cubic Ir2MnSn (No. 225), on the lattice of MnIr2Ga / MACE-MPA-0 (machine-learned potential) / elastic stiffness constant C11 290.6 GPa / elastic stiffness constant C12 358.8 GPa / elastic stiffness constant C44 164.6 GPa
Zr2InN (P63/mmc), -0.8% biaxial strain in the (0001) plane / PBEsol / density of states N(E) averaged over approximately EF ± 0.2 eV 0.396 states/eV per atom / energy difference ΔE with respect to the unstrained lattice 1.657 meV per atom / half-trace of the in-plane stress tensor (compression negative) -2.024 GPa
tetragonal CaCl4Pd (No. 140) / r²SCAN / directionally averaged hole effective mass (harmonic mean) 2.111 m₀
trigonal BiFS (No. 156) / mBJ / conduction-band effective mass 0.44 m₀
cubic Cu3NbS4 (No. 215), on the lattice of Cu3VS4 / HSE06 / calculated energy gap 2.60 eV
Al2B3As3Sb2 (Imm2), +1% uniaxial strain along [010] / PET-OMat-S (machine-learned potential) / average volume per atom 19.6 Å³ per atom
BaSrCa2Te8 (P422) / M08-SO / calculated minimum vertical band gap 3.432 eV
monoclinic CaFO (No. 12), +2.4% biaxial strain in the (001) plane / r2SCAN+rVV10 / conduction-band effective mass 1.26 m₀